DFT results

Rb2CrAgH6 in P-3m1 by r²SCAN => mean Bader basin volume (Rb) 29.8 Å³, mean Bader basin volume (Cr) 10.9 Å³, mean Bader basin volume (Ag) 22.8 Å³, mean Bader basin volume (H) 11.9 Å³
Ga2Zn5Cu12 in No. 12 by r²SCAN => mean Bader basin volume (Cu) 12.4 Å³, mean Bader basin volume (Zn) 12.3 Å³, mean Bader basin volume (Ga) 14.0 Å³
WTl2I2Cl4 in No. 12 by r2SCAN+U+rVV10 => mean Bader basin volume (Tl) 31.3 Å³, mean Bader basin volume (W) 13.9 Å³, mean Bader basin volume (I) 40.5 Å³, mean Bader basin volume (Cl) 29.3 Å³
Gd(C2O4)Cl·3H2O in P21/c by r2SCAN+rVV10 => mean Bader basin volume (Gd) 14.0 Å³, mean Bader basin volume (H) 2.0 Å³, mean Bader basin volume (C) 5.2 Å³, mean Bader basin volume (O) 15.3 Å³, mean Bader basin volume (Cl) 29.9 Å³
C14H11Br2N3O2 in P-1 by r2SCAN+rVV10 => mean Bader basin volume (C) 9.8 Å³, mean Bader basin volume (H) 6.2 Å³, mean Bader basin volume (O) 14.7 Å³, mean Bader basin volume (N) 17.6 Å³, mean Bader basin volume (Br) 35.7 Å³
CuAg3Cl8 in No. 12 by r2SCAN+U+rVV10 => mean Bader basin volume (Ag) 17.0 Å³, mean Bader basin volume (Cu) 11.3 Å³, mean Bader basin volume (Cl) 27.1 Å³
SnAlPd5 in No. 123 by r²SCAN => mean Bader basin volume (Pd) 18.2 Å³, mean Bader basin volume (Al) 5.7 Å³, mean Bader basin volume (Sn) 15.7 Å³
PtCa2SrBa in No. 123 by r²SCAN => mean Bader basin volume (Ba) 37.3 Å³, mean Bader basin volume (Sr) 59.5 Å³, mean Bader basin volume (Ca) 25.7 Å³, mean Bader basin volume (Pt) 58.8 Å³
CdNaFr2F6 in No. 225 by r²SCAN => mean Bader basin volume (Fr) 35.1 Å³, mean Bader basin volume (Na) 8.6 Å³, mean Bader basin volume (Cd) 12.7 Å³, mean Bader basin volume (F) 15.5 Å³
CaMgZn2Al in I-4m2 by r²SCAN => mean Bader basin volume (Ca) 15.2 Å³, mean Bader basin volume (Mg) 7.5 Å³, mean Bader basin volume (Zn) 29.0 Å³, mean Bader basin volume (Al) 22.3 Å³
AuBa2As in No. 225 by r2SCAN+rVV10 => mean Bader basin volume (Ba) 26.6 Å³, mean Bader basin volume (Au) 33.6 Å³, mean Bader basin volume (As) 37.2 Å³
GaRuCo2C in No. 123 by r²SCAN => mean Bader basin volume (Co) 10.6 Å³, mean Bader basin volume (Ru) 14.8 Å³, mean Bader basin volume (Ga) 12.5 Å³, mean Bader basin volume (C) 7.5 Å³
C24H32Br2N4O6 in P-1 by r2SCAN+rVV10 => mean Bader basin volume (C) 8.3 Å³, mean Bader basin volume (H) 5.9 Å³, mean Bader basin volume (O) 17.1 Å³, mean Bader basin volume (N) 13.9 Å³, mean Bader basin volume (Br) 35.4 Å³
rock-salt HgSe by r²SCAN => mean Bader basin volume (Hg) 22.2 Å³, mean Bader basin volume (Se) 25.1 Å³
MgLaTlTe3 in No. 63 by r2SCAN+rVV10 => mean Bader basin volume (Tl) 33.1 Å³, mean Bader basin volume (La) 23.5 Å³, mean Bader basin volume (Mg) 7.2 Å³, mean Bader basin volume (Te) 49.2 Å³
EuSnP2O8 in No. 12 by r²SCAN => mean Bader basin volume (Eu) 19.5 Å³, mean Bader basin volume (Sn) 9.5 Å³, mean Bader basin volume (P) 2.8 Å³, mean Bader basin volume (O) 15.5 Å³
Ga4LaBa in No. 71 by r²SCAN => mean Bader basin volume (Ba) 27.6 Å³, mean Bader basin volume (La) 26.0 Å³, mean Bader basin volume (Ga) 25.9 Å³
C15H18ClNO2 in P21 by r2SCAN+rVV10 => mean Bader basin volume (C) 8.9 Å³, mean Bader basin volume (H) 5.9 Å³, mean Bader basin volume (O) 17.1 Å³, mean Bader basin volume (N) 8.5 Å³, mean Bader basin volume (Cl) 29.3 Å³
NbAs2 in No. 12 by r²SCAN => mean Bader basin volume (Nb) 13.7 Å³, mean Bader basin volume (As) 20.5 Å³
Sc2Pd2Au in P4/mbm by r²SCAN => mean Bader basin volume (Sc) 10.7 Å³, mean Bader basin volume (Pd) 21.9 Å³, mean Bader basin volume (Au) 25.4 Å³
Ca3Na2Br6Cl2 in No. 166 by r2SCAN+rVV10 => mean Bader basin volume (Na) 10.4 Å³, mean Bader basin volume (Ca) 13.4 Å³, mean Bader basin volume (Br) 42.3 Å³, mean Bader basin volume (Cl) 35.2 Å³
Rh9WSc2 in No. 123 by r²SCAN => mean Bader basin volume (Sc) 9.3 Å³, mean Bader basin volume (W) 12.8 Å³, mean Bader basin volume (Rh) 15.9 Å³
Au2Pd3Sc4 in No. 12 by r²SCAN => mean Bader basin volume (Sc) 10.9 Å³, mean Bader basin volume (Pd) 22.5 Å³, mean Bader basin volume (Au) 25.8 Å³
C14H10O8 in No. 15 by r2SCAN+rVV10 => mean Bader basin volume (C) 8.3 Å³, mean Bader basin volume (H) 4.4 Å³, mean Bader basin volume (O) 16.7 Å³
Li9Mg3P4O16F3 in No. 173 by r²SCAN => mean Bader basin volume (Li) 3.2 Å³, mean Bader basin volume (Mg) 4.5 Å³, mean Bader basin volume (P) 2.7 Å³, mean Bader basin volume (O) 15.7 Å³, mean Bader basin volume (F) 13.1 Å³
C8H12O5 in P-1 by r2SCAN+rVV10 => mean Bader basin volume (C) 8.0 Å³, mean Bader basin volume (H) 5.9 Å³, mean Bader basin volume (O) 14.5 Å³
C12H18IN in No. 4 by r2SCAN+rVV10 => mean Bader basin volume (C) 10.0 Å³, mean Bader basin volume (H) 6.5 Å³, mean Bader basin volume (N) 7.2 Å³, mean Bader basin volume (I) 54.3 Å³
AgNi2Mg3 in No. 123 by r²SCAN => mean Bader basin volume (Mg) 5.7 Å³, mean Bader basin volume (Ni) 23.7 Å³, mean Bader basin volume (Ag) 26.7 Å³
BeZnSe2 in No. 31 by r²SCAN => mean Bader basin volume (Zn) 14.2 Å³, mean Bader basin volume (Be) 2.4 Å³, mean Bader basin volume (Se) 31.3 Å³
La2Au2Sb in P4/mbm by r2SCAN+rVV10 => mean Bader basin volume (La) 22.3 Å³, mean Bader basin volume (Au) 27.1 Å³, mean Bader basin volume (Sb) 33.5 Å³
NbTaMgO6 in No. 163 by r²SCAN => mean Bader basin volume (Mg) 5.2 Å³, mean Bader basin volume (Ta) 8.9 Å³, mean Bader basin volume (Nb) 8.8 Å³, mean Bader basin volume (O) 13.6 Å³
LaMg5Ga3 in Cmcm by r²SCAN => mean Bader basin volume (La) 27.7 Å³, mean Bader basin volume (Mg) 7.9 Å³, mean Bader basin volume (Ga) 45.3 Å³